DFT results

* Al(C2H5)2(dmap) adsorbed on Al/Cu-terminated θ-CuAl2(101), dmap: 1-dimethylamino-2-propoxide: rev-vdW-DF2 minimum adsorbate–surface Al–Cu distance 2.54 Å, minimum Al(ads)-Al(surf) bond distance 2.96 Å, minimum adsorbate–surface O–Al distance 1.87 Å, minimum adsorbate–surface N–Al distance 2.17 Å, r_max(Al–C), adsorbate-internal bonds 2.00 Å, longest carbon-carbon bond length in the adsorbate 1.54 Å